First-principles data

With LDA, we obtain for AlCuSTe (#9) a calculated E_g of 1.2 eV.
With HSE06, we obtain for Al4RhNi2Co (#47) a calculated E_g of 0.0 eV.
Calculations on Mg4SiGeO8 (#156) with r2SCAN yield a calculated E_g of 4.8 eV.
Calculations on GeSb2Te4 (#160) ((0001)-plane biaxial strain: -1%) with HSE12s yield a calculated E_g of 0.3 eV.
Calculations on Cd2CaNa2Te4 (#12) with DD-PBE0 yield a calculated E_g of 2.1 eV.
Calculations on Zr3TiN4O2 (Cm) with r2SCANh yield a calculated E_g of 2.3 eV.
With HSE06, we obtain for GaKH4 (#216) a calculated E_g of 5.9 eV.
With HSE06, we obtain for InAgSTe (#24) a calculated E_g of 1.2 eV.
Calculations on Cd2HgZnTe4 (P-4m2) with LDA yield a calculated E_g of 0.2 eV.
With revPBE0, we obtain for SbOF (Pna21) a calculated E_g of 5.5 eV.
In experiments on unstrained Nb2O5 (amorphous), the band gap is 3.4 eV. Calculations on Nb2O5 (P-1) (on the lattice of V2O5) with HISS+SOC yield a calculated E_g of 5.0 eV.
In the lab, BeTe (F-43m) shows a band gap of 2.8 eV. Calculations on BeTe (#136) with mBJ yield a calculated E_g of 2.7 eV.
Calculations on SnRb2H6 (#225) (using the K2SnH6 cell parameters) with PBEsol yield a calculated E_g of 1.1 eV.
Calculations on Al4NP3 (Amm2) (on the lattice of Ga4NP3) with HSE12 yield a calculated E_g of 0.7 eV.
With HISS, we obtain for NiTaSi (#216) ((001)-plane biaxial strain: +1%) a calculated E_g of 0.0 eV.
Calculations on Ag2Ba2S3O (#69) with HSEsol yield a calculated E_g of 0.0 eV.